DFT results

Calculations on a t-ZrO2 (101) slab in vacuum (P42/nmc, 5 cation layers) (indexed on a 3.6 × 3.6 × 5.2 Å cell, with 2 × (O replaced by 2 F) on each face per 45 Å² cell) with r2SCAN+rVV10 (remark: not checked against measurements) yield a surface stress f_xx (x along the 7.19 Å cell edge, tensile > 0) of 1.41 N/m, a tension-positive surface stress at right angles to the cell's 7.19 Å side of 2.92 N/m and an unsigned shear surface stress along the cell's 7.19 Å side of 0.02 N/m.